MACE-MPA-0 (machine-learned potential) run on Fe2Co3Ni3 (#99) finished: G_VRH = 80.48 GPa, Hill-averaged Young's modulus = 209.8 GPa, elastic constant C11 = 232.1 GPa, elastic constant C12 = 148.2 GPa, elastic constant C13 = 148.0 GPa, elastic constant C33 = 251.2 GPa
PET-OMAD-S (machine-learned potential) run on Mg4TiN4 (#215) finished: G_VRH = 75.39 GPa, Hill-averaged Young's modulus = 189.4 GPa, elastic constant C11 = 248.5 GPa, elastic constant C12 = 69.87 GPa, elastic constant C44 = 67.30 GPa, VRH Poisson's ratio = 0.256
GFN1-xTB (tight binding) run on GeSi5 (#156) finished: G_VRH = 44.38 GPa, Hill-averaged Young's modulus = 113.0 GPa, elastic constant C11 = 149.2 GPa, elastic constant C12 = 53.86 GPa, elastic constant C13 = 46.14 GPa, elastic constant C33 = 156.5 GPa
PET-OMAD-S (machine-learned potential) run on In4Ga2N3As3 (Cm) finished: G_VRH = 34.22 GPa, Hill-averaged Young's modulus = 90.58 GPa
SevenNet-0 (machine-learned potential) run on YScAl2N4 (#69) finished: G_VRH = 99.54 GPa, Hill-averaged Young's modulus = 258.6 GPa, frequency of the highest optical mode at Γ in the computed cell = 765.2 cm⁻¹, ΔE relative to the Pmm2 ordered structure (46% unlike pairs) = 23.07 meV/atom
PET-MAD-S 1.6+D3(BJ) (machine-learned potential) run on InGaSSe (P-6m2) finished: G_VRH = 18.42 GPa, Hill-averaged Young's modulus = 46.47 GPa, elastic constant C11 = 87.91 GPa, elastic constant C12 = 28.27 GPa, elastic constant C13 = 12.99 GPa, elastic constant C33 = 38.11 GPa
PET-OMat-S (machine-learned potential) run on In4Al2P3Sb3 (P3m1) finished: G_VRH = 26.61 GPa, Hill-averaged Young's modulus = 67.69 GPa, elastic constant C11 = 87.97 GPa, elastic constant C12 = 31.43 GPa, elastic constant C13 = 26.50 GPa, elastic constant C33 = 100.9 GPa
DFT (PBEsol) run on ScInN2 (#123) finished: G_VRH = 120.9 GPa, Hill-averaged Young's modulus = 300.4 GPa, elastic constant C11 = 382.3 GPa, elastic constant C12 = 82.75 GPa, elastic constant C13 = 127.5 GPa
MACE-MPA-0 (machine-learned potential) run on 2H-SiGe finished: G_VRH = 46.44 GPa, Hill-averaged Young's modulus = 116.0 GPa, energy relative to the Imm2 phase = 11.05 meV/atom, VRH Poisson's ratio = 0.249, Vickers hardness HV from an empirical formula = 7.012 GPa, vL (polycrystal) = 6.032 km/s
PBE+D3(BJ) run on In2AsSb (#115) (remark: doubtful) finished: G_VRH = 19.61 GPa, Hill-averaged Young's modulus = 51.61 GPa, elastic constant C11 = 75.26 GPa, elastic constant C12 = 27.93 GPa, elastic constant C13 = 37.28 GPa, elastic constant C33 = 65.49 GPa
Stillinger-Weber (force field) run on hexagonal cadmium telluride finished: G_VRH = 19.95 GPa, Hill-averaged Young's modulus = 51.77 GPa, elastic constant C11 = 70.59 GPa, elastic constant C12 = 30.36 GPa, elastic constant C13 = 26.97 GPa, elastic constant C33 = 73.98 GPa; vs lab value: CdTe (F-43m): shear modulus 14.2 GPa, Young's modulus 36.5 GPa (polycrystal, 298 K, hot-pressed Irtran)
rigid-ion Morse (force field) run on MgZnO2 (#156) finished: G_VRH = 34.36 GPa, Hill-averaged Young's modulus = 94.92 GPa, energy relative to the Pmn21 phase = -20.84 meV/atom
PET-OMat-S+D3(BJ) (machine-learned potential) run on layered hexagonal scandium nitride, started as wurtzite finished: G_VRH = 74.82 GPa, Hill-averaged Young's modulus = 194.9 GPa, elastic constant C11 = 229.2 GPa, elastic constant C12 = 164.1 GPa, elastic constant C13 = 83.96 GPa, elastic constant C33 = 363.7 GPa
PET-OMAD-S (machine-learned potential) run on WAs (#109), on the lattice of TaAs finished: G_VRH = 60.39 GPa, Hill-averaged Young's modulus = 160.3 GPa, elastic constant C11 = 223.7 GPa, elastic constant C12 = 146.6 GPa, elastic constant C13 = 116.3 GPa, elastic constant C33 = 195.9 GPa
PET-OMat-S (machine-learned potential) run on BaHg2SnSe4 (#23) finished: G_VRH = 13.29 GPa, Hill-averaged Young's modulus = 34.73 GPa, VRH Poisson's ratio = 0.306, vL (polycrystal) = 2.699 km/s, aggregate shear-wave velocity VS = 1.425 km/s, ΘD (elastic) = 151.2 K
MACE-MPA-0 (machine-learned potential) run on CuTaO3 (#167) finished: G_VRH = 71.90 GPa, Hill-averaged Young's modulus = 193.2 GPa, elastic constant C11 = 328.3 GPa, elastic constant C12 = 165.2 GPa, elastic constant C13 = 154.9 GPa, elastic constant C33 = 259.2 GPa
MACE-MPA-0 (machine-learned potential) run on LaBiGa2O6 (#164) finished: G_VRH = 45.52 GPa, Hill-averaged Young's modulus = 122.9 GPa, elastic constant C11 = 158.4 GPa, elastic constant C12 = 103.6 GPa, elastic constant C13 = 132.4 GPa, elastic constant C33 = 227.7 GPa
MACE-MPA-0 (machine-learned potential) run on Ta2Nb4C3 (#8) finished: G_VRH = 98.52 GPa, Hill-averaged Young's modulus = 261.2 GPa, ΔE relative to the C2/m ordered structure (50% unlike pairs) = -1.291 meV/atom, VRH Poisson's ratio = 0.326, vL (polycrystal) = 6.122 km/s, aggregate shear-wave velocity VS = 3.113 km/s
PET-OMAD-S (machine-learned potential) run on NbMoSi4 (#67) finished: G_VRH = 130.1 GPa, Hill-averaged Young's modulus = 313.9 GPa, VRH Poisson's ratio = 0.206, vL (polycrystal) = 7.639 km/s, aggregate shear-wave velocity VS = 4.648 km/s, ΘD (elastic) = 636.7 K
PET-MAD-S 1.6 (machine-learned potential) run on NaMoN3 (Pm-3m) finished: G_VRH = 66.40 GPa, Hill-averaged Young's modulus = 174.3 GPa, elastic constant C11 = 411.6 GPa, elastic constant C12 = 26.30 GPa, elastic constant C44 = 26.19 GPa, VRH Poisson's ratio = 0.312
EAM (force field) run on Cu5Al3 (#187) finished: G_VRH = 12.82 GPa, Hill-averaged Young's modulus = 36.95 GPa, elastic constant C11 = 136.5 GPa, elastic constant C12 = 125.8 GPa, elastic constant C13 = 65.64 GPa, elastic constant C33 = 152.8 GPa
PET-OMAD-S (machine-learned potential) run on Cs2AgSbI6 (P4/mmm) finished: G_VRH = 8.96 GPa, Hill-averaged Young's modulus = 23.30 GPa, elastic constant C11 = 43.25 GPa, elastic constant C12 = 10.67 GPa, elastic constant C13 = 9.77 GPa, elastic constant C33 = 30.64 GPa
r2SCAN meta-GGA run on BaSrHf2O6 (#123) finished: G_VRH = 110.0 GPa, Hill-averaged Young's modulus = 273.6 GPa, VRH Poisson's ratio = 0.244, vL (polycrystal) = 6.384 km/s, aggregate shear-wave velocity VS = 3.716 km/s
MACE-MPA-0 (machine-learned potential) run on BaMn2SbBi (#156) finished: G_VRH = 12.50 GPa, Hill-averaged Young's modulus = 33.21 GPa, elastic constant C11 = 47.87 GPa, elastic constant C12 = 15.16 GPa, elastic constant C13 = 26.40 GPa, elastic constant C33 = 71.22 GPa
MACE-MPA-0 (machine-learned potential) run on TaNb7C4N4 (#5) finished: G_VRH = 108.5 GPa, Hill-averaged Young's modulus = 293.1 GPa, VRH Poisson's ratio = 0.350, vL (polycrystal) = 7.409 km/s, aggregate shear-wave velocity VS = 3.554 km/s, ΘD (elastic) = 530.2 K
Stillinger-Weber (force field) run on Cd3Hg2S2Te3 (#8) finished: G_VRH = 21.73 GPa, Hill-averaged Young's modulus = 56.89 GPa
PET-OMat-S (machine-learned potential) run on FeNiB8 (#12) finished: G_VRH = 123.6 GPa, Hill-averaged Young's modulus = 314.7 GPa, VRH Poisson's ratio = 0.273, vL (polycrystal) = 9.464 km/s, aggregate shear-wave velocity VS = 5.286 km/s, ΘD (elastic) = 893.2 K
MACE-MPA-0 (machine-learned potential) run on TiHf2TaSi4 (#47) finished: G_VRH = 45.22 GPa, Hill-averaged Young's modulus = 121.7 GPa
SevenNet-l3i5+D3(BJ) (machine-learned potential) run on HfTiS4 (#164) finished: G_VRH = 31.97 GPa, Hill-averaged Young's modulus = 77.13 GPa, elastic constant C11 = 138.3 GPa, elastic constant C12 = 31.42 GPa, elastic constant C13 = 12.67 GPa, elastic constant C33 = 52.46 GPa
GFN1-xTB (tight binding) run on CuCl (Fm-3m) finished: G_VRH = 25.37 GPa, Hill-averaged Young's modulus = 69.22 GPa, energy difference ΔE with respect to the wurtzite phase = 45.43 meV/atom, VRH Poisson's ratio = 0.364; vs lab value: CuCl (F-43m): shear modulus 8.9 GPa, Young's modulus 24.8 GPa; CuCl (zincblende, F-43m): Poisson's ratio 0.396 (Hill average from single-crystal stiffnesses, ultrasonic pulse)
DFT (PBEsol) run on hexagonal tungsten trioxide (#191) finished: G_VRH = 116.3 GPa, Hill-averaged Young's modulus = 288.6 GPa, energy relative to the P4/nmm phase = 17.18 meV/atom, VRH Poisson's ratio = 0.241, vL (polycrystal) = 7.306 km/s
SevenNet-l3i5 (machine-learned potential) run on RuVO4 (Cmmm) finished: G_VRH = 58.80 GPa, Hill-averaged Young's modulus = 159.4 GPa